DFT results

Compound, System, Theory, Remark, Soft-mode frequency along a [cm-1], Soft-mode frequency along b [cm-1], Soft-mode frequency along c [cm-1], Soft-mode share of the ionic permittivity along a, Soft-mode share of the ionic permittivity along b, Soft-mode share of the ionic permittivity along c
rutile-type TiO2–SnO2 superlattice with (110) interfaces, "period: 2 + 1 cation planes, stress: 0, space group: P2/m, axes: ideal rutile, a ≤ b", r²SCAN+rVV10, this method missed its lab check; the rutile cell can't hold a distortion that may lower it; undoped rutile TiO2 comes out much too soft, 215, 215, 43, 0.37, 0.37, 0.80
anatase-phase TiO2, "I41/amd phase under 0% (112) epitaxial strain, crystallographic axes of ideal anatase chosen so that a ≤ b", r²SCAN+rVV10, this method missed its lab check; r2SCAN+rVV10 missed a lab check of how strain shifts anatase's soft mode, 239, 239, 340, 0.41, 0.41, 1
perovskite superlattice with SrTiO3 and BaZrO3 layered parallel to the (110) plane, "1 and 1 cation planes in turn, stress-free, space group Fmm2, pseudocubic axes a ≤ b", r²SCAN+rVV10, "this method missed its lab check; the cell is polar, so this may be a frozen ferroelectric's response; omits the quantum motion that keeps real SrTiO3 non-polar", 147, 147, 69, 0.12, 0.12, 0.13
anatase TiO2 with 5 Ti replaced by Hf in a supercell of 8 formula units, "single stress-free SQS cell, P2, axes as in undistorted anatase, a ≤ b", r²SCAN+rVV10, this method missed its lab check, 251, 251, 309, 0.14, 0.14, 0.46
anatase-type TiO2 containing 1 interstitial H and 1 Ti-site Er for every 8 formula units, "most stable arrangement identified, P1 cell fully relaxed at 0 GPa, ideal anatase axis convention with a ≤ b", LDA, "the same calculation in r2SCAN+rVV10 missed its lab check; functionals disagree on whether it's polar; the cell is polar, so this may be a frozen ferroelectric's response", 154, 120, 347, 0.12, 0.26, 0.14
anatase TiO2 co-doped with 1 Y on Ti and 1 Cl on O sites per 8 formula units, "most stable arrangement identified, P1 cell fully relaxed at 0 GPa, ideal anatase axis convention with a ≤ b", LDA, "the same calculation in r2SCAN+rVV10 missed its lab check; functionals give different space groups; the cell is polar, so this may be a frozen ferroelectric's response", 51, 55, 353, 0.22, 0.26, 0.24
rutile-phase TiO2 containing 4 Al and 4 Sb in place of Ti atoms per 8 formula units, "zero-stress geometry in P-421m, lowest-energy atomic arrangement found, directions of the perfect rutile cell, taking a ≤ b", r²SCAN+rVV10, this method missed its lab check; undoped rutile TiO2 comes out much too soft, 252, 252, 520, 0.11, 0.11, 0.90
BaTiO3 (perovskite), "(111) film at +2% biaxial strain, space group Cm, pseudocubic axes a ≤ b ≤ c", LDA, "the same calculation in r2SCAN+rVV10 missed its lab check; the cell is polar, so this may be a frozen ferroelectric's response; r2SCAN+rVV10 missed a lab check of how strain shifts anatase's soft mode", 159, 152, 152, 0.18, 0.20, 0.20
barium-doped TiO2 anatase (1 Ba in place of titanium and 1 vacant oxygen site in 12 formula units), "most stable arrangement identified, P1 cell fully relaxed at 0 GPa, ideal anatase axis convention with a ≤ b", r²SCAN+rVV10, this method missed its lab check; the anatase cell is partly reconstructed, 231, 42, 256, 0.11, 0.17, 0.12
anatase TiO2 with 1 Zr for Ti in 8 formula units, "(101) film at 0% biaxial strain, space group P-42m, the ideal anatase cell's axes", GGA-PBEsol, the same calculation in r2SCAN+rVV10 missed its lab check; r2SCAN+rVV10 missed a lab check of how strain shifts anatase's soft mode, 88, 87, 295, 0.36, 0.36, 0.46
"Sr2TiO4:Zr (Ruddlesden-Popper structure, 2 Zr in place of Ti per 4 f.u.)", "lowest arrangement found, stress-free, space group P21/c, the ideal Ruddlesden-Popper cell's axes a ≤ b", GGA-PBEsol, the same calculation in r2SCAN+rVV10 missed its lab check, 140, 140, 192, 0.16, 0.16, 0.23
anatase TiO2 co-doped with 1 Pb on Ti and 2 F on O sites per 8 formula units, "minimum-energy configuration among those examined, no residual stress, sp. gr. P-42m, anatase parent-cell axes (a ≤ b)", r²SCAN+rVV10, this method missed its lab check, 47, 47, 105, 0.11, 0.11, 0.13
perovskite superlattice with SrTiO3 and CaTiO3 layered parallel to the (111) plane, "P21 phase, stress-free 1/3 cation-layer sequence, a ≤ b ≤ c along the pseudocubic axes", r²SCAN+rVV10, "this method missed its lab check; functionals disagree on how polar it is; the cell is polar, so this may be a frozen ferroelectric's response; omits the quantum motion that keeps real SrTiO3 non-polar", 76, 82, 82, 0.87, 0.55, 0.55
lanthanum-doped TiO2 anatase (2 La in place of titanium and 1 vacant oxygen site in 8 formula units), "most stable arrangement identified, P1 cell fully relaxed at 0 GPa, ideal anatase axis convention with a ≤ b", r²SCAN+rVV10, this method missed its lab check; the anatase cell is probably only metastable; the anatase cell is partly reconstructed, 212, 69, 158, 0.14, 0.13, 0.15
rutile TiO2 with 1 Ga for Ti and 1 Cl for O in 8 formula units, "lowest arrangement found, stress-free, space group Cm, the ideal rutile cell's axes a ≤ b", LDA, "the same calculation in r2SCAN+rVV10 missed its lab check; the cell is polar, so this may be a frozen ferroelectric's response; undoped rutile TiO2 comes out much too soft", 36, 36, 119, 0.54, 0.54, 0.35
"perovskite-phase SrHfO3 with Hf and O vacancies (1 and 2, respectively, per 8 formula units)", "most stable configuration found, fully relaxed, P1 symmetry, pseudocubic a ≤ b ≤ c", LDA, the same calculation in r2SCAN+rVV10 missed its lab check, 224, 209, 205, 0.06, 0.07, 0.12
rutile TiO2, "P42/mnm phase, (001) film epitaxially constrained to the RuO2 lattice, ideal rutile frame with a ≤ b", GGA-PBEsol, the same calculation in r2SCAN+rVV10 missed its lab check; r2SCAN+rVV10 missed a lab check of how strain shifts anatase's soft mode; undoped rutile TiO2 comes out much too soft, 128, 128, 113, 0.96, 0.96, 1
"TiO2:Sc (rutile, 2 Sc_Ti + 1 V_O in 8 f.u.)", "lowest-energy config. found, fully strained (101) epi film on IrO2, SG P1, ideal rutile a, b, c axes", r²SCAN+rVV10, this method missed its lab check; r2SCAN+rVV10 missed a lab check of how strain shifts anatase's soft mode; undoped rutile TiO2 comes out much too soft, 224, 224, 270, 0.19, 0.20, 0.16
rutile-type TiO2–GeO2 superlattice with (001) interfaces, "alternating 3 and 1 cation planes, zero stress, space group Amm2, ideal rutile axes with a ≤ b", LDA, "the same calculation in r2SCAN+rVV10 missed its lab check; the cell is polar, so this may be a frozen ferroelectric's response; undoped rutile TiO2 comes out much too soft", 136, 136, 123, 0.30, 0.30, 0.58
anatase cell of 8 TiO2 units with Be occupying 1 of the Ti sites and 1 of the interstitial sites, "most stable arrangement identified, P1 cell fully relaxed at 0 GPa, ideal anatase axis convention with a ≤ b", LDA, "the same calculation in r2SCAN+rVV10 missed its lab check; the cell is polar, so this may be a frozen ferroelectric's response", 224, 233, 372, 0.13, 0.14, 0.18
BaSnO3 (perovskite), "I4/mcm film in (001) orientation, strained -2% along both in-plane directions, a ≤ b in the pseudocubic basis", GGA-PBEsol, the same calculation in r2SCAN+rVV10 missed its lab check; r2SCAN+rVV10 missed a lab check of how strain shifts anatase's soft mode, 136, 136, 143, 0.27, 0.27, 0.15
rutile-phase TiO2 containing 2 La and 1 Mo in place of Ti atoms per 8 formula units, "lowest-energy configuration found, relaxed to zero stress, space group P1, parent rutile axes with a ≤ b", LDA, "the same calculation in r2SCAN+rVV10 missed its lab check; the rutile cell is partly reconstructed; the cell is polar, so this may be a frozen ferroelectric's response; undoped rutile TiO2 comes out much too soft", 76, 143, 259, 0.13, 0.22, 0.10
SrTiO3 (perovskite), "(110) film at -1% biaxial strain, space group Imm2, pseudocubic axes a ≤ b", r²SCAN+rVV10, "this method missed its lab check; functionals disagree on whether it's polar; the cell is polar, so this may be a frozen ferroelectric's response; r2SCAN+rVV10 missed a lab check of how strain shifts anatase's soft mode; omits the quantum motion that keeps real SrTiO3 non-polar", 43, 43, 99, 0.29, 0.16, 0.98
rutile TiO2, "(101) film strained 25% of the way to the lattice of RhO2, space group P21/c, the ideal rutile cell's axes", GGA-PBEsol, the same calculation in r2SCAN+rVV10 missed its lab check; its symmetry isn't settled; r2SCAN+rVV10 missed a lab check of how strain shifts anatase's soft mode; undoped rutile TiO2 comes out much too soft, 68, 98, 68, 0.12, 0.96, 0.96